| formula | case | functional | remark | reaction energy for defect passivation referenced to orthorhombic S8 (negative for exothermic), Fermi level at gap centre of amorphous InGaZnO4 [eV] | passivation energy, H2S in and H2 out, exothermic < 0, Fermi level at amorphous InGaZnO4 mid-gap [eV] |
|---|---|---|---|---|---|
| V_O–S complex near the a-SiO2/a-InGaZnO4 interface | 3.3 Å into the a-InGaZnO4 from interface 1 | HISS | one site in one model; includes a wider rearrangement of the stack; a lower structure may be missing; the passivant doesn't stay bonded at the defect; an unsure charge correction; not checked against measurements | -5.10 | -4.61 |